compound  space group  system  method  density of states N(E) averaged over approximately EF ± 0.2 eV [states/eV per atom]
trigonal Zr2TiVN4  P3m1, #156  using the Zr2TiNbN4 cell parameters  DFT-LDA  0.558
orthorhombic Y3SbS2  Immm, #71  -  HSEsol  0.337